Calculated properties

TlMnPuS3 (P2_1/m); r²SCAN+rVV10; net magnetic moment μ 0.0 μ_B/atom